Calculated properties

When a Ga atom (bonded to 4 O at 1.82 to 1.88 Å) in a-InGaZnO₄ (low density, 5.24 g/cc) (quenched structure 8, no defects) is calculated with LAK on r2SCAN geometries (remark: such values missed their lab check; a learned potential made the glass; the sign means little, as η is near 1), the C_Q(⁷¹Ga) is -8.2 MHz.